Q: What does r2SCAN molecular dynamics give for one impact of a neutral 25 eV Ar atom on initially bare monoclinic HfO2(-111), after adding 5.3 HF per nm² (perpendicular impact, aimed 1.68 Å laterally from a H atom lying 0.8 Å beneath the top and 1.51 Å from an O atom 1.7 Å beneath the top, 0 K slab) (remark: not checked against measurements; one trajectory, not a mean)?
A: The number of unhealed bond breaks in the slab is 0.00.